At the r2SCAN+U level, monoclinic SnCrO₄ (C2/m, No. 12) (300 K) shows a lattice heat conductivity of 28 W/mK, an isotopically pure lattice thermal conductivity of 29 W/mK, a lattice thermal conductivity at a grain size of 100 nm of 16 W/mK, a thermal diffusivity α (lattice only) of 10 mm²/s, a CV/V of 2.79 MJ/(m³ K) and an anharmonic phonon linewidth as a percentage of phonon frequency (weighted by heat capacity) of 1.2.
At the r2SCAN level, tetragonal ZnCdMg₃₀O₃₂ (P4/mmm, No. 123) (300 K) shows a κ_lat (a axis) of 21 W/mK, a lattice thermal conductivity along the b axis of 21 W/mK and a lattice thermal conductivity along [001] of 23 W/mK.